DFT results

crystal	space group	system	theory	result	lab value
ZnPt₃Ce₂Si₄	P4̄m2, no. 115	-	r2SCAN	largest atomic magnetic moment 0.85 μ_B; magnetic polarization J 0.00 T; modulus of the electron spin polarization P(EF) 0.00 %; energy gain of the FM state over the most stable alternative spin configuration -17 meV per magnetic atom	-
Ti₂P	P6̄2m, no. 189	-	r2SCAN	heat of formation -1.15 eV per atom	-
Y2MgO	R-3m	-	r2SCAN	largest atomic magnetic moment 0.12 μ_B; magnetic polarization J 0.00 T; modulus of the electron spin polarization P(EF) 0.00 %	-
Nb₃Bi₅O₁₅	Pnc2, no. 30	-	r²SCAN+rVV10	magnetic moment per atom 0.00 μ_B/atom	-
K2CrO4	Pnma	-	r²SCAN+rVV10	bulk modulus 34 GPa	bulk modulus = 26 GPa
SnVO4	I41md	(100) surface, on: cation	r²SCAN+U	NH₃ adsorption energy at a metal or metalloid cation site -1.32 eV	-
Ce2Ru3Ir3B4	P6/mmm	(10-12) surface	r2SCAN	surface energy 2.29 J/m²	-
Ti₇ZrCa₈Te₈O₄₈	P312, no. 149	-	r²SCANh	magnetic moment per atom 0.00 μ_B/atom	-